Computed values

Calculations on In2BSb3 (space group Imm2) (-2.4% uniaxial strain along [001]) with GGA-PBEsol yield an average volume per atom of 27.9 Å³ per atom.